## bare TiN(100) surface, WCl5 adsorbed, 1.16 nm² cell, gas at 10 Pa
transition-state theory on rev-vdW-DF2//r2SCAN+rVV10 results
remark: not checked against measurements
log10 θ_eq of the intact molecule at 250 °C, neglecting reactions: 0.0

## pristine Cu(111), tetrakis(dimethylamido)hafnium adsorbed on a full inhibitor layer of 1,3-dimethylimidazol-2-ylidene (bound by IMe → C5H7N2* + ½ H2; 3.4 per nm²), less one molecule per cell,, 1.48 nm² cell, gas at 10 Pa
transition-state theory on r2SCAN+rVV10 results
remark: not checked against measurements; with estimated vibrations
log10 θ_eq of the intact molecule at 250 °C, neglecting reactions: -5.7